DFT results

| crystal | case | functional | remark | energy of the transition state less that on the clean surface, both relative to the gas [eV] |
|---|---|---|---|---|
| reaction Al(C2H5)3* → Al(C2H5)2* + C2H5* on Al-terminated RuAl(100) precovered with 4.7 C2H5 per nm² | slab cell with a surface area of 1.07 nm² | r2SCAN+rVV10//rev-vdW-DF2 | the same calculation in rev-vdW-DF2 missed its lab check on clean surfaces' barriers; the barrier may be too high, as the path starts above the reactants' lowest state; the layer rearranges into a higher form than its reference, and a lower one may exist; it binds differently on the clean surface | 1.81 |
| reaction Ru(EtCp)(dmpd)* → Ru(CH3C(CH)CHC(CH2)CH3)(EtCp)* + H* on Ru(0001) precovered with 0.6 dmpd per nm² | 1.59 nm² cell, dmpd: 2,4-dimethylpentadienyl | RPBE//rev-vdW-DF2 | it binds differently on the clean surface | 1.08 |
| reaction Rh(acac)(cod)* → Rh(CH3C(O)CHC(CH2)O)(cod)* + H* on Rh(111) precovered with 2.5 CH3 per nm² | 1.57 nm² cell, acac: acetylacetonate, cod: 1,5-cyclooctadiene | RPBE//rev-vdW-DF2 | the search may have missed a lower arrangement of the layer | -0.16 |
| reaction Mo((CH3)3CN)2(N(CH3)2)2* → Mo((CH3)3CN)2(CH3NCH2)(N(CH3)2)* + H* on Mo(110) precovered with 9.1 NH per nm² | slab cell with a surface area of 1.75 nm² | RPBE//rev-vdW-DF2 | the layer rearranges into a higher form than its reference, and a lower one may exist; it binds differently on the clean surface | 4.94 |
| the reaction AlH3(N(CH3)3)* → AlH2(N(CH3)3)* + H* on Al-terminated θ-CuAl2(001) precovered with 1.1 acac per nm² | 1.83 nm² cell, acac: acetylacetonate | rev-vdW-DF2 | this method missed its lab check on clean surfaces' barriers; the clean surface's cell may differ in width | 0.01 |
| CCHCHCHC* dissociation to CCHCHCC* and H* on the Al/Ni-terminated NiAl(110) surface at a preadsorbed O coverage of 8.5 nm⁻² | slab cell with a surface area of 0.94 nm² | optB88-vdW//rev-vdW-DF2 | the same calculation in rev-vdW-DF2 missed its lab check on clean surfaces' barriers; the surface itself rearranges; the layer rearranges into a higher form than its reference, and a lower one may exist | 0.80 |
| the reaction CH3C(O)O* → CH2C(O)O* + H* on Ir(111) precovered with 9.7 O per nm² | 1.03 nm² cell | rev-vdW-DF2 | this method missed its lab check on clean surfaces' barriers; the barrier may be too high, as the path starts above the reactants' lowest state; the layer rearranges into a higher form than its reference, and a lower one may exist; the search may have missed a lower arrangement of the layer | 1.41 |
| reaction HCl* + O* → OH* + Cl* on Ni/Si-terminated NiSi(111) precovered with 10.4 O per nm² | slab cell with a surface area of 1.16 nm² | RPBE//rev-vdW-DF2 | the layer has a lower arrangement that the search missed; the surface itself rearranges; the layer rearranges into a higher form than its reference, and a lower one may exist; the search may have missed a lower arrangement of the layer; may include a further rebuilding of the surface; it binds differently on the clean surface; the top lies below the separated reactants or products | -0.24 |
| SiH2Cl2* → SiH2Cl* + Cl* on Si-terminated C54-TiSi2(111) with 8.8 Br/nm² preadsorbed | slab cell with a surface area of 1.36 nm² | RPBE//rev-vdW-DF2 | the layer has a lower arrangement that the search missed; the surface itself rearranges; counts from the reactant's rearranged layer; the top may be too high, as its layer is in a higher form than the reactant's; the search may have missed a lower arrangement of the layer; may include a further rebuilding of the surface; the layer is metastable; only an estimate, as no saddle converged; it binds differently on the clean surface; the clean surface's value is doubtful | 3.66 |
| reaction MoO2Br2* + Si* → MoO2Br* + SiBr* on Si-terminated tetragonal MoSi2(112) precovered with 12.1 O per nm² | slab cell with a surface area of 1.24 nm² | r2SCAN+rVV10//rev-vdW-DF2 | the same calculation in rev-vdW-DF2 missed its lab check on clean surfaces' barriers; the layer has a lower arrangement that the search missed; the barrier may be too high, as the path starts above the reactants' lowest state; the saddle has no imaginary mode on a rigid slab; the surface itself rearranges; the layer rearranges into a higher form than its reference, and a lower one may exist; may include a further rebuilding of the surface; the clean surface was searched harder than the layer; it binds differently on the clean surface | 4.05 |
| reaction Co(Me-amd)2* → Co(CH3NC(CH3)NCH2)(Me-amd)* + H* on Co/Si-terminated CoSi(100) precovered with 6.4 Cl per nm² | 1.56 nm² cell, Me-amd: N,N'-dimethylacetamidinate | rev-vdW-DF2 | this method missed its lab check on clean surfaces' barriers; the clean surface was searched harder than the layer; it binds differently on the clean surface | 2.78 |